First-principles data

Task: estimate the r²SCAN result for TcReTi in #164.
Answer: CIE 1976 a,b chroma 3, L* 83, CIELAB a* -1, b* value 3, lowest plasma energy E$_p$ over electric-field directions 4.63 eV and solar absorption efficiency of a flat surface 34 %

Task: estimate the GGA-PBEsol result for YNiBeSi in Cmcm (wavelength: 633, thickness: 10).
Answer: CIE 1976 a,b chroma 5, solar absorption efficiency of a flat surface 45 %, visible light transmittance of a 10 nm thick film 25 % and photon-energy span of the hyperbolic band 0.00 eV

Q: What does r²SCAN give for CuHfSiP in #129 (wavelength: 633, thickness: 10)?
A: The CIE 1976 a,b chroma is 4, the solar absorption efficiency of a flat surface is 49 %, the visible light transmittance of a film 10 nm thick is 24 %, the photon-energy span of the hyperbolic band is 0.00 eV and the polarization contrast in reflectance at 633 nm is 5 points.

Task: estimate the r²SCAN result for Cd$_2$PtLi$_2$ in #166 (wavelength: 633, thickness: 10).
Answer: CIE 1976 a,b chroma 13, solar absorption efficiency of a flat surface 24 %, visible light transmittance of a 10 nm thick film 41 % and photon-energy span of the hyperbolic band 0.00 eV

Task: estimate the r²SCAN result for Cu3Al in I4/mmm (wavelength: 2480, thickness: 10).
Answer: CIE 1976 a,b chroma 30, solar absorption efficiency of a flat surface 22 %, visible light transmittance of a film 10 nm thick 54 %, photon-energy span of the hyperbolic band 0.00 eV and polarization contrast in reflectance at 2480 nm 1 points

Q: What does GGA-PBEsol give for Pb$_2$In$_2$Ba in #139 (wavelength: 300, thickness: 10)?
A: The CIE 1976 a,b chroma is 1, the solar absorption efficiency of a flat surface is 37 %, the visible light transmittance of a film 10 nm thick is 16 %, the photon-energy span of the hyperbolic band is 0.00 eV and the polarization contrast in reflectance at 300 nm is 8 points.

Q: What does r²SCAN give for ZnCdAg$_2$ in #123 (wavelength: 633, thickness: 10)?
A: The CIE 1976 a,b chroma is 4, the solar absorption efficiency of a flat surface is 19 %, the visible light transmittance of a film 10 nm thick is 31 %, the photon-energy span of the hyperbolic band is 0.00 eV and the polarization contrast in reflectance at 633 nm is 5 points.

Task: estimate the r²SCAN result for ZnC$_2$ in #187 (wavelength: 633, thickness: 10).
Answer: CIE 1976 a,b chroma 21, solar absorption efficiency of a flat surface 51 %, visible light transmittance of a film 10 nm thick 56 %, photon-energy span of the hyperbolic band 1.19 eV and polarization contrast in reflectance at 633 nm 5 points

Task: estimate the GGA-PBE result for AlGaPt in #216 (wavelength: 532, thickness: 10).
Answer: CIE 1976 a,b chroma 45, solar absorption efficiency of a flat surface 24 %, visible light transmittance of a 10 nm thick film 59 % and photon-energy span of the hyperbolic band 0.00 eV

Q: What does r²SCAN+rVV10 give for Al$_4$In$_5$Mg$_3$C$_4$ in #164 (wavelength: 633, thickness: 10)?
A: The CIE 1976 a,b chroma is 4, the solar absorption efficiency of a flat surface is 25 %, the visible light transmittance of a 10 nm thick film is 17 % and the photon-energy span of the hyperbolic band is 0.31 eV.

Q: What does r²SCAN+rVV10 give for KRh2P2 in I4/mmm (wavelength: 633, thickness: 10)?
A: The CIE 1976 a,b chroma is 11, the solar absorption efficiency of a flat surface is 60 %, the visible light transmittance of a film 10 nm thick is 41 %, the photon-energy span of the hyperbolic band is 0.22 eV and the polarization contrast in reflectance at 633 nm is 2 points.

Q: What does r²SCAN give for Cd$_2$La$_2$SrH$_2$ in #139 (wavelength: 633, thickness: 10)?
A: The CIE 1976 a,b chroma is 7, the solar absorption efficiency of a flat surface is 48 %, the visible light transmittance of a 10 nm thick film is 36 % and the photon-energy span of the hyperbolic band is 0.00 eV.

Task: estimate the GGA-PBE result for Pt$_2$SrSi$_2$ in #139 (wavelength: 800, thickness: 10).
Answer: CIE 1976 a,b chroma 24, solar absorption efficiency of a flat surface 38 %, visible light transmittance of a film 10 nm thick 50 %, photon-energy span of the hyperbolic band 0.00 eV and polarization contrast in reflectance at 800 nm 4 points

Task: estimate the GGA-PBE result for CaPd2In in Fm-3m (wavelength: 633, thickness: 10).
Answer: CIE 1976 a,b chroma 12, solar absorption efficiency of a flat surface 31 %, visible light transmittance of a film 10 nm thick 50 %, photon-energy span of the hyperbolic band 0.00 eV and polarization contrast in reflectance at 633 nm 0 points

Q: What does GGA-PBEsol give for BaPd2Sn2 in P4/nmm (wavelength: 532, thickness: 10)?
A: The CIE 1976 a,b chroma is 25, the solar absorption efficiency of a flat surface is 36 %, the visible light transmittance of a film 10 nm thick is 47 %, the photon-energy span of the hyperbolic band is 0.00 eV and the polarization contrast in reflectance at 532 nm is 1 points.

Task: estimate the r²SCAN+rVV10 result for CsRh2Ge2 in I4/mmm (wavelength: 633, thickness: 10).
Answer: CIE 1976 a,b chroma 3, solar absorption efficiency of a flat surface 59 %, visible light transmittance of a film 10 nm thick 31 %, photon-energy span of the hyperbolic band 0.07 eV and polarization contrast in reflectance at 633 nm 20 points